Simulation summary

## ScTi3Ni3Pt9 (C2/m)
r²SCAN results
incompressibility: 232 GPa

## Ba3 Bi3 La2 (P6_3/mcm)
r2SCAN+rVV10 results
formation energy from the elements: -1.0 eV per atom

## scheelite-type BaWO4 (I41/a)
r2SCANh results
formation energy from the elements: -2.9 eV per atom
measured: formation enthalpy -407.7 kcal/mol (298 K)

## Nb3B4 (Immm)
r²SCAN results
density: 7.30 g/cc
formation energy with respect to competing phases: -6 meV per atom
E_coh: 7.11 eV per atom
electronic DOS g(EF): 0.28 per eV per atom
measured: density 7.3 g/cm³

## triclinic LiVO(PO4)
r2SCAN+U results
modulus of rigidity (G): 52 GPa
elastic modulus: 132 GPa

## WBS4 (P1), (001) surface
band alignment (HSE06, as a correction to r2SCAN+rVV10) results
CBM energy above the H⁺/H₂ level at pH 7 (HSE06): 0.60 eV
HSE06 driving force for water oxidation at pH 7: 0.67 eV
lower of the HER and OER driving forces at pH 7 for the most stable facet (HSE06): 0.60 eV

## BaThZn2Si2 (P-3m1)
r²SCAN results
net spin moment: 0.0 μB per atom

## MnAl (I41/amd)
r²SCAN results
mean atomic volume: 14 Å³ per atom

## Ag16 Cd8 Pb1 S8 Se24 Si7 (Cm)
HSEsol results
mean atomic volume: 24 Å³ per atom

## Ni5 Pt1 Zn2 (I4/mmm)
r²SCAN results
incompressibility: 197 GPa

## Ba2 N1 (P-3m1)
r2SCAN+rVV10 results
density: 4.73 g/cc
formation energy with respect to competing phases: 78 meV per atom
E_coh: 3.64 eV per atom
electronic DOS g(EF): 0.45 per eV per atom

## PON (I212121)
a fit to the RPA's screening (on r2SCAN's bands) results
screening wave vector: 1.38 Å⁻¹